First-principles data

Calculations on one Zr atom on free-standing monolayer 1H-MoSe2 with a vacancy of one Mo and all its six Se neighbours (where it lands) with r²SCAN+rVV10 (remark: this method missed its lab check) yield an atom-to-midplane distance of the sheet of 0.01 Å. With PBEsol ΔSCF on r²SCAN+rVV10 geometries, we obtain for a W atom (bonded to 4 N, and to O of the surface) of intact adsorbed W(NtBu)2(NMe2)2 on a-Al2O3 functionalized with OH at 7.2 groups/nm² (adsorption density 0.45 nm⁻²) (remark: its lab check passed, but had no case like this; one small patch, and a learned potential made the glass; the surface is metastable, as it has a lower form; its calibration, in a metal, may not carry over; at best metastable, as a reacted form is lower; less sure for a transition metal in a compound) a BE(W 4f7/2) relative to E_vac of the surface prior to adsorption (single-line experimental calibration) of 38.33 eV. With r2SCAN, we obtain for the H interstitial in zinc telluride (ZnTe) (charge +1, C3v symmetry, local vibrational mode: the highest of 2, mainly a stretch of Te-H) a ν_harm of 1940 cm^-1, a harmonic mode frequency ω (64-site supercell, Brillouin zone sampled at one point) of 1942 cm^-1 and a harmonic wavenumber with deuterium substituted for the hydrogen atom of the defect of 1377 cm^-1. Calculations on the reaction NH2* + MeOH → OMe* + NH3 (surface group's replacement) on amorphous Si2N2O with 1.7 NH2, 3.4 OH and 3.4 NH per nm² (1.18 nm² cell) with rev-vdW-DF2//r²SCAN+rVV10 (remark: not checked against measurements; a more strongly bound state lies off this path; one patch of a glass that a learned potential made; the gas binds more strongly elsewhere, from where a barrier would be higher) yield an E_ads before reaction (negative = bound) of -0.76 eV. Calculations on the 12 In atoms in amorphous 1:3:2 indium-gallium-zinc oxide (quenched structure 6, no defects) with r2SCAN (remark: not checked against measurements; a learned potential made the glass) yield an rms deviation of per-atom initial-state In 1s shifts from their mean of 0.24 eV, a min. In 1s ΔE_B (initial state, vs. mean) of -0.35 eV and a largest positive deviation of the initial-state In 1s core-electron binding energy (CEBE) from its mean over the atoms of 0.51 eV. With r²SCAN+rVV10, we obtain for the ligand transfer F* + Al(C2H5)3 → C2H5* + AlF(C2H5)2, which hands C2H5 to a top Hf atom (originally bonded to 6 F) on a-HfF4 (surface unit cell of 1.39 nm²) (remark: not checked against measurements; one site of one small amorphous model) a ΔE of the deepest bound state found vs. the separated reactants of -1.99 eV and a ΔE_rxn from the most strongly bound state found to the separated products of 2.14 eV. With optB88-vdW//rev-vdW-DF2, we obtain for the reaction Si2Cl6* → SiCl2SiCl3* + Cl* on Si-terminated Mo5Si3(110) (remark: not checked against measurements) a Δ_rE for separately adsorbed species of -1.94 eV. Calculations on the gas-phase abstraction MoHCp(CO)3 + Cl → MoCp(CO)3 + HCl with PW6B95-D3(BJ)//ωB97X-D3(BJ) (remark: the same calculation in ωB97M-V missed its lab check on transition metals' reaction enthalpies) yield an enthalpy change of the reaction at 298 K of -147.4 kJ mol⁻¹. With HSE06 on r²SCAN geometries, we obtain for a Ga atom (neighbours O at 1.80, 1.84, 1.87 and 1.94 Å; nearest metal Ga at 2.80 Å; 3.7 Å from the defect) at interstitial H (charge +1; as a hydroxyl; nearest metals Ga at 2.5 Å, In at 2.7 Å, In at 2.8 Å, Ga at 3.1 Å and In at 3.1 Å) in amorphous oxide of In and Ga in the atomic ratio 2:1 (remark: such values missed their lab check; a learned potential made the glass; includes a lasting rearrangement of the glass) a C_Q (e²qQ/h) of ⁷¹Ga of 18.5 MHz and a quadrupole asymmetry parameter η of 0.74. With DD-PBE0, we obtain for fluorine substituting for oxygen in amorphous InGaZnO4 generated with a cooling rate of 270 K/ps (O site originally coordinated by two Zn at 1.87 and 1.98 Å and two In at 2.08 and 2.22 Å) (remark: a learned potential made the glass; not checked against measurements; one site in one model) a Fermi level, counted upwards from the conduction band minimum, at which the ion takes two electrons and parts into a neutral O vacancy and a distant ion (charge +1) of 0.30 eV. With r2SCAN, we obtain for Hf_i in amorphous Ni50Ta50 (relaxation started from the biggest holes in the network, averaged over sites) (remark: not checked against measurements; a learned potential made the glass; other atoms move most in some hops) an E_sol at the TS of the minimum-barrier hop (vs. bulk Hf) of 2.19 eV. With HSE06 ΔSCF on r²SCAN+rVV10 geometries, we obtain for a surface Hf atom (bonded to 6 O, and to F of the adsorbate; 1.1 Å below the adsorbate-free surface's top heavy atom) beside intact adsorbed SiF4 on bare (001) surface of monoclinic HfO2 (adsorption density 0.95 nm⁻²) (remark: its lab check passed, but had no case like this; the surface is metastable, as it has a lower form; its calibration, in a metal, may not carry over; at best metastable, as a reacted form is lower; a bond of the surface opens; less sure for a transition metal in a compound) a BE(Hf 4f7/2) relative to E_vac of the surface prior to adsorption (single-line experimental calibration) of 22.39 eV.